Simulation summary

With DFT-r2SCAN, we obtain for Cs2BiH (cesium bismuth hydride) in No. 63 a density of 4.73 g/cm³ and an energy above competing phases of -4 meV/atom.
Calculations on Sc2CS in No. 194 with DFT-r2SCAN yield a density of 3.62 g/cm³, an energy above competing phases of 6 meV/atom and a states at Fermi level of 0.01 per eV per atom.
With DFT-r2SCAN, we obtain for Na2TiN2 (sodium titanium nitride) in No. 15 a density of 2.76 g/cm³ and a cohesive energy of 4.19 eV/atom.
Calculations on Lu2Ir2Ge in Immm with r2SCAN+rVV10 yield a density of 14.18 g/cm³, an energy above competing phases of 92 meV/atom, a cohesive energy of 6.61 eV/atom and a states at Fermi level of 0.53 per eV per atom.
With r2SCAN+D4, we obtain for TiTeS in No. 156 a density of 4.84 g/cm³, an energy above competing phases of 14 meV/atom and a states at Fermi level of 0.32 per eV per atom.
Calculations on LiRh2Sb in P63/mmc with DFT-r2SCAN yield a density of 8.81 g/cm³, an energy above competing phases of 286 meV/atom, a cohesive energy of 4.06 eV/atom and a states at Fermi level of 0.78 per eV per atom.
With r2SCAN+D4, we obtain for CdSb4Se7 in No. 164 a density of 5.98 g/cm³ and an energy above competing phases of 24 meV/atom.
Calculations on Ba2RhO4 (barium rhodium oxide) in No. 139 with DFT-r2SCAN yield a density of 6.86 g/cm³, an energy above competing phases of 10 meV/atom, a cohesive energy of 5.13 eV/atom and a states at Fermi level of 0.40 per eV per atom.
With DFT-r2SCAN, we obtain for TiNiAs (titanium nickel arsenide) in No. 62 a density of 7.38 g/cm³, an energy above competing phases of -36 meV/atom, a cohesive energy of 4.89 eV/atom and a states at Fermi level of 0.65 per eV per atom.
Calculations on Be(N3)Br in P21/c with DFT-r2SCAN yield a density of 2.52 g/cm³, an energy above competing phases of 304 meV/atom and a cohesive energy of 4.15 eV/atom.
With DFT-r2SCAN, we obtain for PbS in C2/m a density of 6.98 g/cm³, an energy above competing phases of 26 meV/atom and a cohesive energy of 3.53 eV/atom. In the lab, PbS (Fm-3m) shows a cohesive energy of 574.2 kJ/mol (298.15 K, atomisation enthalpy at 298 K). In the lab, PbS (cubic, Fm-3m) shows a density of 7500 kg/m³ (299 K).
With DFT-r2SCAN, we obtain for NaMgRhH6 (sodium magnesium rhodium hydride) in No. 216 a density of 3.30 g/cm³ and a cohesive energy of 2.85 eV/atom.